DFT results

When RuNiGeSi [P2₁/m] (+4.5% biaxial strain in the (010) plane) is calculated with PET-OMat-S (machine-learned potential), the mean atomic volume is 14 Å3/atom.

We ran PBE+D3(BJ) on TaMo₃S₈ [Pmm2] and found that its mean atomic volume is 18 Å3/atom.

When TiTaCoAl₃ [Amm2] (+0.75% biaxial strain in the (010) plane) is calculated with vdW-DF-cx, the mean atomic volume is 15 Å3/atom.

When Sc₇YN₈ [C2/m] is calculated with GGA-PBE, the mean atomic volume is 12 Å3/atom.